First-principles data

When the reaction O-H* + Ru(cymene)(chd) → O-Ru(cymene)(chd·H)* (Ru(cymene)(chd) = (1,3-cyclohexadiene)(p-cymene)ruthenium) on amorphous TiO<sub>2</sub> surface bearing 4.1 OH groups per nm² (1.46 nm² cell, gas at 10 Pa) is calculated with transition-state theory on rev-vdW-DF2//r2SCAN+rVV10 (remark: this method missed its lab check on sticking probabilities; a lower path may exist; one patch of a glass that a learned potential made), the Arrhenius activation energy of the reaction from the adsorbed state (250 °C) is 0.33 eV, the log10 of the rate constant of the reaction from the adsorbed state in s⁻¹ (250 °C) is 8.5, the log10 of the reverse rate constant in s⁻¹ (250 °C) is 6.3 and the log10 of the forward rate per site in s⁻¹, ignoring the reverse reaction (250 °C) is 3.5.
We ran rev-vdW-DF2 on the Me-amd/Rh(111) adlayer system (1.01 nm² cell, Me-amd: N,N'-dimethylacetamidinate) (remark: not checked against measurements; the surface itself rearranges; at best metastable in rev-vdW-DF2; a forced packing, past saturation) and found that its mean formation energy per adsorbate (5.0 per nm², against CH4(g), NH3(g) and H2(g)) is 4.95 eV.
When MoO2Cl2 adsorbed on a full inhibitor layer of butylphosphonic acid (bound by BuPO3H2 + OH* → PC4H10O3* + H2O; 3.4 per nm²), less one molecule per cell, on amorphous SiO<sub>2</sub> surface bearing 4.1 OH groups per nm² (1.45 nm² cell) is calculated with optB88-vdW//r2SCAN+rVV10 (remark: not checked against measurements; one patch of a glass that a learned potential made; the slab has a lower form), the molecular adsorption energy (negative if bound) is -1.33 eV.
When CF on clean Si(100)-p(2×2) with buckled dimers (coverage 0.85 per nm², intact) is calculated with r2SCAN+rVV10 (remark: this method missed its lab check; at best metastable, as a reacted form is lower in r2SCAN+rVV10), the adsorption energy (negative if bound) is -3.58 eV.
We ran DFT-r2SCAN on a Zn atom (bonded to 5 O; to 4 O without the defect; 2.51 Å from the defect) at interstitial H (charge +1; as a hydroxyl; nearest metals Zn at 2.5 Å, Zn at 2.5 Å, Zn at 2.5 Å, In at 2.6 Å and In at 2.7 Å) in amorphous InGaZnO_x (In/Ga/Zn molar ratio 2/1/2) (remark: not checked against measurements; a learned potential made the glass; the structure isn't a minimum in HSE06; without the cell's charged background, about 0.2 eV higher per unit of positive charge; with the core hole its sign may differ) and found that its initial-state Zn 1s binding-energy shift (relative to its element's mean in the defect-free film) is 0.12 eV and its initial-state Zn 1s binding-energy shift (relative to the same atom without the defect) is -0.01 eV.
When CNC(CH2)NC* → CH2CNC* + CN* on CH/Ru(0001) (CH precoverage = 7.9 nm⁻²) (1.02 nm² cell) is calculated with optB88-vdW//rev-vdW-DF2 (remark: not checked against measurements; the layer rearranges into a lower form than its reference; the layer has a lower arrangement that the search missed), the reaction energy (each species adsorbed separately) is 0.12 eV.
We ran harmonic transition-state theory on r2SCAN+rVV10//rev-vdW-DF2 on the reaction Ti(CH3CH(CH3)O)4(NH)* → Ti(CH3CH(CH3)O)4* + NH* on N/Ti-terminated TiN(100) (remark: the same calculation in rev-vdW-DF2 missed its lab check on barriers; the barrier may be too low, as DFT didn't follow the whole path) and found that its log10 of the forward rate constant in s⁻¹ (200 °C) is -6.7, its log10 of the forward rate constant in s⁻¹ (300 °C) is -3.4, its log10 of the forward rate constant in s⁻¹ (400 °C) is -1.0 and its log10 of the backward rate constant in s⁻¹ (300 °C, per site at unit coverages) is 2.7.
When an In atom (bonded to 5 O; to 6 O without the defect; 3.61 Å from the defect) at interstitial H (charge -1; as a hydroxyl; nearest metals Zn at 2.4 Å, Ga at 2.4 Å, Ga at 2.5 Å, In at 2.7 Å and Zn at 2.7 Å) in amorphous InGaZnO<sub>4</sub> quenched at 270 K/ps is calculated with DFT-r2SCAN (remark: such values missed their lab check, which had only other elements; a learned potential made the glass; the structure isn't a minimum in HSE06; it may ionize in a larger cell; metals trap two of the electrons, and in HSE06 such forms are almost never as stable as charge +1; the sign means little, as η is near 1), the quadrupole coupling C_Q of ¹¹⁵In is 246 MHz and the field-gradient asymmetry η is 0.90.